{"formula": "reduced-density amorphous InGaZnO₄ (ρ = 5.24 g cm⁻³)", "case": "Ga atom (neighbours O at 1.82, 1.88 and 1.89 Å; H at 1.63 Å; nearest metal Zn at 3.16 Å; 1.63 Å from the defect) at an O vacancy holding one H (charge +1; as H on metal; the missing O was bonded to 2 Ga and 1 Zn; nearest metals Ga at 1.7 Å, Zn at 1.8 Å, Ga at 2.8 Å, Zn at 3.4 Å and Ga at 3.7 Å)", "xc": "LAK on r²SCAN geometries", "remark": "such values missed their lab check; a learned potential made the glass; the structure isn't a minimum in HSE06; includes a lasting rearrangement of the glass", "quadrupole coupling C_Q of ⁷¹Ga [MHz]": 9.6, "field-gradient asymmetry η": 0.79}
{"formula": "aqueous oxidation of the Si-H bond of Si(BH3⁻)(SiH3)(OH)-H (a cluster model of silicon with boron) by peracetic acid", "case": "concerted oxidation with 3 additional explicit waters, etchant concentration 1 mol L⁻¹", "xc": "ωB97M-V/C-PCM//B3LYP-D4", "remark": "this method missed its lab check; the change with temperature is unreliable; B3LYP-D4 and ωB97M-V disagree, so the saddle may be misplaced", "log10 of the Eyring rate per bond in s⁻¹ (80 °C, 1 mol/L of etchant)": -4.4}
{"formula": "Si(111) covered by 1 ML H (one per top Si atom)", "case": "etch step (*Si)3SiH + H2O(g) + H2O(g) → (*Si)3Si(OH) + H2(g) + H2O(g) (H2O replacing H, with a second H2O as the proton's relay), surface unit cell of 1.15 nm²", "xc": "ωB97M-V//r²SCAN+rVV10 with a CCSD(T) cluster correction", "remark": "r2SCAN+rVV10 missed its lab check on barriers", "activation barrier (from the adsorbed state) [eV]": 1.57, "transition-state energy (relative to the separated reactants) [eV]": 1.12, "reverse barrier (from the adsorbed products) [eV]": 1.97, "overall barrier (largest rise from any state to a later one, desorption included) [eV]": 1.57}
{"formula": "SiH2(NMe2)2 adsorbed on β-Si3N4(0001) with 6.0 NH2 and 6.0 NH per nm²", "case": "molecularly adsorbed at 0.67 per nm²", "xc": "r²SCAN+rVV10", "net Bader charge on the adsorbate [e]": -0.02, "vacuum level shift on adsorption [eV]": 0.34}
{"formula": "AlB2", "sg": "P6/mmm", "xc": "rev-vdW-DF2", "volume [Å³/atom]": 8.6}
{"formula": "clean Ru(0001) compared with amorphous SiO₂ with an OH density of 4.1 nm⁻²", "case": "initial uptake of bis(cyclopentadienyl)ruthenium after the inhibitor bis(dimethylamino)dimethylsilane (100 Pa; a full layer wherever it stays), at 10 Pa precursor", "xc": "transition-state theory on r²SCAN+rVV10 (no better than guessing on published processes)", "remark": "this method missed its lab check on sticking probabilities; first steps on ideal surfaces, not a film's selectivity; one patch of a glass that a learned potential made; the slab has a lower form; this approach missed its lab check on selectivity; uptake on Ru(0001) may be too high; uptake on SiO2 may be too high", "log10 of the uptake rate on Ru(0001) over that on SiO2 (150 °C)": 16.7, "log10 of the uptake rate on Ru(0001) over that on SiO2 (250 °C)": 13.3, "log10 of the uptake rate on Ru(0001) over that on SiO2 (350 °C)": 11.2}
{"formula": "Ba3Ge5", "sg": "Cmcm", "case": "r2SCAN structure, axes b < a < c", "xc": "GGA-PBEsol", "product ρλ of resistivity and mean free path (constant mean free path, along a) [×10⁻¹⁶ Ω m²]": 40.2, "product ρλ of resistivity and mean free path (constant mean free path, along b) [×10⁻¹⁶ Ω m²]": 38.0, "product ρλ of resistivity and mean free path (constant mean free path, along c) [×10⁻¹⁶ Ω m²]": 32.1, "product ρλ of resistivity and mean free path (constant mean free path, from the conductivity's mean over directions) [×10⁻¹⁶ Ω m²]": 36.5}
{"formula": "pristine (111) facet of Au", "case": "ordered monolayer of the alkyne C10H18 (R-C≡CH → RCC* + ½ H2, R = octyl), packing density 4.58 molecules/nm², 1 per supercell", "xc": "rev-vdW-DF2", "remark": "this kind of calculation missed its lab check; without the herringbone reconstruction", "monolayer thickness (from the uncoated surface's top atom to the molecules', not counting H) [Å]": 10.3}
{"formula": "layered hexagonal AlN co-doped with 16.7 cat% Ca and 16.7 cat% Ti, held flat", "case": "fully relaxed, single Al₃₂Ca₈Ti₈N₄₈ SQS", "xc": "r²SCAN", "remark": "not checked against measurements", "lattice constant a [Å]": 3.434, "lattice constant c [Å]": 4.322}
{"formula": "gaseous B2(OH)4", "case": "name: tetrahydroxydiboron", "xc": "r²SCAN-D4//ωB97X-D3(BJ)", "remark": "this method's mean absolute error is over its lab check's limit", "vertical ionization energy [eV]": 10.37}
{"formula": "first transition state in the aqueous oxidation of the Si-Ge bond of SiH2(OH)-Ge(GeH3)3 (a cluster model of SiGe) by H2O2", "case": "3 further explicit waters, etchant at 1 mol/L, multistep oxidation; at this point: Si-O forms and 2 H transfers", "xc": "ωB97M-V/SMD//B3LYP-D4", "Si-Ge Wiberg bond order (bond to the leaving group)": 0.84, "intrinsic atomic orbital charge on the central Si [e]": 0.94, "intrinsic atomic orbital charge on the leaving Ge [e]": -0.20, "Si-O Wiberg bond order (forming bond)": 0.42}
{"formula": "amorphous In-Ga-Zn oxide (In:Ga:Zn = 5:1:3)", "case": "Zn atom (bonded to 4 O at 1.92 to 2.10 Å), defect-free, quenched sample 2", "xc": "HSE06 on r²SCAN geometries", "remark": "such values missed their lab check; a learned potential made the glass", "quadrupole coupling C_Q of ⁶⁷Zn [MHz]": 25.3}